Calculations on Au2PbSnO4 in P-3m1 with GGA-PBE (remark: doubtful) yield a cell parameter a of 3.614 Å, a length of lattice vector c of 12.51 Å, a mean nearest-neighbor separation of 2.104 Å, a d_min(Au–first shell) of 1.997 Å and a longest Au–neighbour distance in the first coordination sphere of 2.060 Å.
Calculations on Nb2AsP in Cc (biaxially strained by -0.8% in the (001) plane) with r2SCAN meta-GGA yield a cell parameter a of 9.533 Å, a unit-cell parameter b of 9.532 Å, a length of lattice vector c of 6.306 Å, a crystallographic density Dx of 7.303 g/cm^3, a mean nearest-neighbor separation of 2.548 Å and a d_min(Nb–first shell) of 2.526 Å.
Calculations on WMoS3Se in P3m1 (-1% biaxial strain in the (0001) plane) with PBE+D3(BJ) yield a cell parameter a of 3.148 Å, a length of lattice vector c of 24.62 Å, a crystallographic density Dx of 7.153 g/cm^3, a mean nearest-neighbor separation of 2.429 Å, a d_min(W–first shell) of 2.406 Å and a longest W–neighbour distance in the first coordination sphere of 2.407 Å.
Calculations on AgGeN in P63mc with GGA-PBE yield a cell parameter a of 3.031 Å, a length of lattice vector c of 11.04 Å, a crystallographic density Dx of 7.354 g/cm^3 and a mean nearest-neighbor separation of 2.254 Å.